{"formula": "Hg2Zn8S2Te3Se5", "sg": "C2, monoclinic", "xc": "PBEsol", "m_h* (harmonic average over directions) [mₑ]": 0.167, "median ħω of optical transitions [eV]": 4.362, "ΔE_mix vs. I-4m2 HgZn4SSe4 and I-4m2 HgZn4STe4 [meV atom⁻¹]": 11.55}
{"formula": "NbOBr2", "sg": "P-1, triclinic", "xc": "TM", "remark": "doubtful", "m_h* (harmonic average over directions) [mₑ]": 7.143}
{"formula": "Ag2SiTe3", "sg": "Cc, monoclinic", "xc": "r²SCAN", "m_h* (harmonic average over directions) [mₑ]": 0.209}
{"formula": "FrAgSnCl5F", "sg": "P1, triclinic", "xc": "PBEsol", "remark": "doubtful", "m_h* (harmonic average over directions) [mₑ]": 6.255}